Task: estimate the PBE result for a neutral interstitial B atom in 2H-gold (36 atoms per supercell).
Answer: DOS near EF (about ±0.4 eV) 0.288 states/eV per atom

Task: estimate the r2SCAN result for a neutral Cu-site vacancy in RuCuAl4 (space group R-3m, rhombohedral) (24 atoms per supercell).
Answer: DOS near EF (about ±0.4 eV) 0.374 states/eV per atom

Task: estimate the r²SCAN+SOC result for MoRu3 (space group P63/mmc, hexagonal).
Answer: DOS near EF (about ±0.4 eV) 0.908 states/eV per atom

Q: What does LAK give for Ta2Co (space group I4/mcm, tetragonal) (with -1% equibiaxial strain applied parallel to (001))?
A: The DOS near EF (about ±0.4 eV) is 0.867 states/eV per atom.

Q: What does PBE+D3(BJ) give for a P dopant on a Se site (next to 3 Zr) in ZrPtS2Se2 (space group P-3m1, trigonal) (sublattice concentration 1/16)?
A: The DOS near EF (about ±0.4 eV) is 0.153 states/eV per atom.

Task: estimate the vdW-DF2 result for a Se dopant on a Sb site (next to 1 Al and 3 In) in In2AlAsSb2 (space group P3m1, trigonal) (sublattice concentration 1/8) (remark: doubtful).
Answer: DOS near EF (about ±0.4 eV) 0.132 states/eV per atom

Q: What does LDA give for a neutral Al-site vacancy in YAl2Ge2 (space group P-3m1, trigonal) (30 atoms per supercell)?
A: The DOS near EF (about ±0.4 eV) is 0.250 states/eV per atom.

Q: What does r2SCAN give for Nb5C2N3 (space group P-6m2, hexagonal)?
A: The DOS near EF (about ±0.4 eV) is 0.397 states/eV per atom.

Task: estimate the PBE result for a neutral Ru-site vacancy in CsCl-type ruthenium aluminide (32 atoms per supercell).
Answer: DOS near EF (about ±0.4 eV) 0.712 states/eV per atom

Task: estimate the GFN1-xTB (tight binding) result for GeCSi10 (space group Cm, monoclinic).
Answer: DOS near EF (about ±0.4 eV) 0.122 states/eV per atom and mixing energy relative to GeSi5 and CSi5 in the C2/m structure -21.65 meV/atom

Task: estimate the r2SCAN result for a Fe dopant on an Al site (7-fold site) in EuGaAl2As (space group P3m1, trigonal) (sublattice concentration 1/12) (remark: doubtful).
Answer: DOS near EF (about ±0.4 eV) 0.705 states/eV per atom and spin polarization around the Fermi energy 50.39 %

Task: estimate the RPBE result for fluorite-type Al2Cu (space group Fm-3m, cubic).
Answer: DOS near EF (about ±0.4 eV) 0.286 states/eV per atom

Q: What does LDA give for NbW3O8 (space group C222, orthorhombic)?
A: The DOS near EF (about ±0.4 eV) is 0.254 states/eV per atom and the mixing energy relative to NbO2 and WO2 in the I41/amd structure is -13.34 meV/atom.

Q: What does LDA give for Ni substituting for Cu in YPtCu4 (space group F-43m) (1 in 16)?
A: The DOS near EF (about ±0.4 eV) is 0.475 states/eV per atom.

Q: What does r2SCAN give for neutral interstitial C in Zr2CSn MAX phase (32 atoms per supercell)?
A: The DOS near EF (about ±0.4 eV) is 0.353 states/eV per atom.

Q: What does PBE+D3(BJ) give for a neutral As-site vacancy in C2As2Te (space group P-3m1, trigonal) (35 atoms per supercell)?
A: The DOS near EF (about ±0.4 eV) is 0.271 states/eV per atom.

Task: estimate the PBEsol result for Ti8Mn4Be3Os (space group Pm-3m, cubic).
Answer: DOS near EF (about ±0.4 eV) 0.739 states/eV per atom

Q: What does LDA give for tungsten monoboride (space group C2/c, monoclinic)?
A: The DOS near EF (about ±0.4 eV) is 0.315 states/eV per atom.

Q: What does rVV10 give for a Cl dopant on a S site (next to 3 Mo) in TiMoS2Se2 (space group P3m1, trigonal) (sublattice concentration 1/8) (remark: doubtful)?
A: The DOS near EF (about ±0.4 eV) is 0.285 states/eV per atom.

Task: estimate the PBE result for a neutral C-site vacancy (next to 3 Nb and 3 Ta) in Ta2NbC3 (space group P-3m1, trigonal) (24 atoms per supercell).
Answer: DOS near EF (about ±0.4 eV) 0.355 states/eV per atom

Q: What does revTPSS give for TiNbO4 (space group Imm2, orthorhombic) (remark: doubtful)?
A: The DOS near EF (about ±0.4 eV) is 0.510 states/eV per atom.

Task: estimate the PBEsol result for ScCoTe (space group P-43m) (remark: doubtful: the average over energy may be far from the value at the Fermi level itself, and can even change the other way).
Answer: DOS near EF (about ±0.4 eV) 0.607 states/eV per atom

Task: estimate the LDA result for Au substituting for Pt in FeCoPtNi (space group Pmmm) (under -1% of biaxial strain in the (001) plane ({001} on the underlying tetragonal axes), 25% Au).
Answer: DOS near EF (about ±0.4 eV) 0.905 states/eV per atom, spin polarization around the Fermi energy -49.91 %, net spin magnetization integrated over the cell 21.67 Bohr magnetons and largest local spin magnetic moment μ_spin 2.885 Bohr magnetons

Task: estimate the LDA result for fcc indium.
Answer: DOS near EF (about ±0.4 eV) 0.460 states/eV per atom